optB88-vdW//rev-vdW-DF2 gives the reaction MoCp(CO)2(NO)* → Mo(cyclo[CCHCHCHCH])(CO)2(NO)* + H* on Mo(110) precovered with 1.1 (Cp) per nm² (surface cell area 1.75 nm²) (remark: the same calculation in rev-vdW-DF2 missed its lab check on clean surfaces' barriers; the barrier may be too high, as the path starts above the reactants' lowest state) an apparent activation energy relative to the gas-phase reactant of -3.82 eV.

rev-vdW-DF2 gives the dissociation of adsorbed HF into adsorbed F and H on Ru(0001) with 3.9 preadsorbed CO per nm² (surface cell area 1.02 nm²) (remark: this method missed its lab check on clean surfaces' barriers; any barrier to entering the layer is left out) an apparent activation energy relative to the gas-phase reactant of 0.12 eV.

rev-vdW-DF2 predicts that *SiI2 → *SiI + *I on t-MoSi2(112) (tetragonal phase, Si-terminated) (remark: this method missed its lab check) has an apparent activation energy relative to the gas-phase reactant of -2.36 eV.

rev-vdW-DF2 predicts that the reaction AlI* → Al* + I* on Al/Ni-terminated NiAl(110) precovered with 3.2 I per nm² (surface cell area 0.94 nm²) (remark: this method missed its lab check on clean surfaces' barriers; the barrier may be too high, as the path starts above the reactants' lowest state; any barrier to entering the layer is left out; an earlier saddle may be higher) has an apparent activation energy relative to the gas-phase reactant of -1.32 eV.

RPBE//rev-vdW-DF2 gives the reaction Ru(C6H6)(chd)* → Ru(cyclo[CCHCHCHCHCH])(chd)* + H* on Ru/Si-terminated CsCl-type RuSi(110) (chd: 1,3-cyclohexadiene) (remark: the barrier may be too low, as DFT didn't follow the whole path) an apparent activation energy relative to the gas-phase reactant of 1.18 eV.

RPBE//rev-vdW-DF2 gives the reaction Rh(cod)(Cp)* → Rh(cod)* + (Cp)* on Rh(111) precovered with 3.8 NH per nm² (1.57 nm² cell, cod: 1,5-cyclooctadiene) (remark: any barrier to entering the layer is left out; only an estimate, as no saddle converged) an apparent activation energy relative to the gas-phase reactant of 1.42 eV.

RPBE//rev-vdW-DF2 gives the reaction Si3H8* → SiH3SiH2SiH2* + H* on Ni/Si-terminated NiSi(010) (axes b < a < c) (remark: the barrier may be too low, as DFT didn't follow the whole path) an apparent activation energy relative to the gas-phase reactant of -0.17 eV.

rev-vdW-DF2 gives *SiCl3I → *SiCl2I + *Cl on Mo3Si(110) (Si-terminated) (remark: this method missed its lab check; DFT didn't follow the whole path) an apparent activation energy relative to the gas-phase reactant of -0.63 eV.

optB88-vdW//rev-vdW-DF2 predicts that AlH(CH3)2* dissociation to AlH(CH3)* and CH3* on Al–Sc-terminated Al3Sc(111) with an adlayer of 16.4 Al atoms nm⁻² (surface cell area 1.16 nm²) (remark: the same calculation in rev-vdW-DF2 missed its lab check on clean surfaces' barriers; the surface itself rearranges; counts from the reactant's rearranged layer) has an apparent activation energy relative to the gas-phase reactant of -1.07 eV and a change in transition-state energy from the clean surface, with both energies relative to the gas of 0.10 eV.

RPBE//rev-vdW-DF2 gives SiI3CH2CHCH2(a) → CH2CHCH2(a) + SiI3(a) at the Si-terminated NiSi2(111) surface (remark: only an estimate, as no saddle converged) an apparent activation energy relative to the gas-phase reactant of 1.07 eV.

r2SCAN+rVV10//rev-vdW-DF2 predicts that the reaction HF* → F* + H* on Al-terminated θ-CuAl2(001) precovered with 10.9 F per nm² (1.46 nm² cell) (remark: the same calculation in rev-vdW-DF2 missed its lab check on clean surfaces' barriers; the layer has a lower arrangement that the search missed; the barrier may be too high, as the path starts above the reactants' lowest state; the surface itself rearranges; counts from the reactant's rearranged layer; the top may be too high, as its layer is in a higher form than the reactant's; the search may have missed a lower arrangement of the layer; may include a further rebuilding of the surface; any barrier to entering the layer is left out; the saddle is mainly another motion than the bond's breaking) has an apparent activation energy relative to the gas-phase reactant of 0.14 eV.

RPBE//rev-vdW-DF2 predicts that the splitting of surface-bound N2H4 into 2 surface-bound NH2 fragments on the (111) face of iridium already carrying 7.8 NH per square nanometer (surface cell area 1.03 nm²) (remark: the barrier may be too high, as the path starts above the reactants' lowest state; the layer rearranges into a higher form than its reference, and a lower one may exist; any barrier to entering the layer is left out) has an apparent activation energy relative to the gas-phase reactant of 1.03 eV.

r2SCAN+rVV10//rev-vdW-DF2 gives *AlHI2 → *AlHI + *I on the Al/Co-terminated CoAl(110) facet (remark: the same calculation in rev-vdW-DF2 missed its lab check; the barrier may be too low, as DFT didn't follow the whole path; the slab's lower magnetic state isn't used) an apparent activation energy relative to the gas-phase reactant of -3.58 eV.

r2SCAN+rVV10//rev-vdW-DF2 predicts that the reaction CH3C(CH2)CH3* → CH3C(CH2)CH2* + H* on Al-terminated RuAl(100) precovered with 1.9 tmm per nm² (1.07 nm² cell, tmm: trimethylenemethane) (remark: the same calculation in rev-vdW-DF2 missed its lab check on clean surfaces' barriers; any barrier to entering the layer is left out) has an apparent activation energy relative to the gas-phase reactant of 0.49 eV.

optB88-vdW//rev-vdW-DF2 predicts that *SiI2 → *SiI + *I on t-WSi2(112) (tetragonal phase, Si-terminated) (remark: the same calculation in rev-vdW-DF2 missed its lab check; the saddle is mainly another motion than the bond's breaking) has an apparent activation energy relative to the gas-phase reactant of -2.36 eV.

optB88-vdW//rev-vdW-DF2 predicts that the reaction AlH(CH3)Cl* → AlHCl* + CH3* on Al/Ir-terminated IrAl(110) (remark: the same calculation in rev-vdW-DF2 missed its lab check) has an apparent activation energy relative to the gas-phase reactant of -2.12 eV.

optB88-vdW//rev-vdW-DF2 predicts that SiCl3N(C(CH3)(NCH3))(CH3)* → Me-amd* + SiCl3* on Si-terminated RhSi(011) (MnP-type, b < a < c) (Me-amd: N,N'-dimethylacetamidinate) (remark: the same calculation in rev-vdW-DF2 missed its lab check; a lower path, on which other bonds change too, may exist; only an estimate, as no saddle converged) has an apparent activation energy relative to the gas-phase reactant of -0.01 eV.

RPBE//rev-vdW-DF2 gives HCN* dissociation to CH* and N* on C54-phase TiSi2(131) with mixed Si/Ti termination (indexed with a < b < c) an apparent activation energy relative to the gas-phase reactant of -0.64 eV.

RPBE//rev-vdW-DF2 gives *SiBrI3 → *SiI3 + *Br on TaSi2(10-12) (Si-terminated) (remark: further bonds break past the saddle) an apparent activation energy relative to the gas-phase reactant of 0.49 eV.